Simulation summary

r2SCAN-L gives AgCo₃Ru₂ [No. 123] (remark: doubtful) a formation energy per atom of 0.30 eV/atom.